Computed values

* rhombohedral HfSiC2 in No. 160: r²SCAN energy of formation -0.17 eV per atom
* BiSbTe3, free-standing 2D crystal: GGA-PBE ionization potential 5.20 eV
* orthorhombic Nb2S5 in No. 59: HSE theoretical band gap 1.29 eV
* orthorhombic AsTaTe4 in No. 65, at 1 gigapascals: LDA density of states within about 0.2 eV of the Fermi level 0.402 states/eV per atom